Computed values

Formula, System, Functional, Remark, Stable charge across the gap of amorphous InGaZn4O7 [e]
"missing O atom with 2 H atoms added, near the boundary of amorphous HfO2 on amorphous InGaZn4O7", 1.0 Å into the amorphous HfO2 from interface 1, DFT-r2SCAN, one site in one model; shallow levels aren't counted; the passivant doesn't stay bonded at the defect; the defect moves or rebonds away from this site; its depth differs with its charge, 4
interstitial H near the interface of amorphous Al2O3 on amorphous InGaZn4O7, "4.0 Å into the amorphous Al2O3 from interface 1, bonded to 1 O at charge +1, bonded to 2 Al at charge -1", TASK, one site in one model; shallow levels aren't counted, 1